Calculated properties

CsPt2SnGe in I4mm by GGA-PBEsol => ρ_0λ 26.8 10⁻¹⁶ Ω m², resistivity × electron MFP, best axis 20.9 10⁻¹⁶ Ω m², ρ_0λ along the worst transport axis 61.5 10⁻¹⁶ Ω m², spin polarization of the current (negative for minority spin) 0.00 %